Crystal, Symmetry, System, Method, Remark, Result
TiSTe, -, "neutral Te vacancy in a sheet, under +3% of biaxial strain in its plane, 36-atom cell, from the pure elements", MACE-MPA-0 (machine-learned potential), -, ΔE_f 0.94 eV
ordered PdGe₀.₅Si₀.₅, #26, -, DFT (PBE), -, unit cell dimension a 3.496 Å; length of lattice vector b 6.281 Å; lattice parameter c 5.765 Å; theoretical density 8.226 g/cm3; mean nearest-neighbor separation 2.484 Å; minimum distance between any two atoms 2.447 Å
GeTiO4, Cmmm, "(100) surface, 9.6 Å film", DFT (PBEsol), -, VBM depth below vacuum 7.49 eV
NbBiSr₂O₆, #87, -, TPSS, doubtful: it includes the strain energy of another functional's geometry, formation energy per atom -2.50 eV/atom